Simulation summary

rhombohedral SiSn (R-3m, no. 166) by r²SCAN (remark: without LO-TO splitting) => maximum zone-center phonon frequency (no LO-TO splitting) 451 cm^-1